DFT results

Within r2SCAN+rVV10, a substitutional germanium impurity at the silicon site (9-fold site) in LaPd6Si4 (P-6m2) (1 in every 12 substituted) is found to have a substitution energy of 0.47 eV. A substitutional titanium impurity at the scandium site in NiAs-type ScTe (1 in every 18 substituted) was studied in BEEF-vdW, where its substitution energy equals 1.16 eV. A substitutional zirconium impurity at the titanium site (site 1 of 2) in Ti3Rh (Cmcm) (1 in every 24 substituted) was studied in r²SCAN, where its substitution energy equals 0.61 eV. A substitutional iridium impurity at the cobalt site in TiCo4Pt (F-43m) (1 in every 16 substituted) was studied in LDA (remark: doubtful: it includes the strain energy of another functional's geometry), where its substitution energy equals 0.38 eV. Within rVV10, a substitutional iodine impurity at the tellurium site in V2Te (P4/nmm) (1 in every 8 substituted) is found to have a substitution energy of 0.39 eV. Within AM05, a substitutional zirconium impurity at the titanium site (site 2 of 2) in Ti4TaV3C4 (R3m) (1 in every 8 substituted) (remark: doubtful: it includes the strain energy of another functional's geometry) is found to have a substitution energy of 0.32 eV. A substitutional sulfur impurity at the bromine site (next to 6 K) in CsK2Br3 (P-3m1) (1 in every 12 substituted) was studied in GGA-PBEsol, where its substitution energy equals 3.20 eV. Within GGA-PBEsol, Cu substituting for Mn in MnCo2Al (Fm-3m) (1 in 8) is found to have a substitution energy of 1.00 eV. Ga substituting for Ti in Ti3Pt (Pm-3n) (1 in 24) was studied in GGA-PBEsol, where its substitution energy equals -0.11 eV. A substitutional lead impurity at the indium site (6-fold site) in Pt2In3 (P-3m1) (1 in every 18 substituted) was studied in r²SCAN, where its substitution energy equals 1.25 eV. Within TM, a substitutional lead impurity at the germanium site (site 1 of 2) in Y8Ge5Te (I-4) (1 in every 10 substituted) (remark: doubtful: it includes the strain energy of another functional's geometry) is found to have a substitution energy of 1.04 eV. Within GGA-PBEsol, a substitutional nickel impurity at the niobium site (7-fold site) in Nb5Se4 (I4/m) (1 in every 15 substituted) is found to have a substitution energy of 0.98 eV.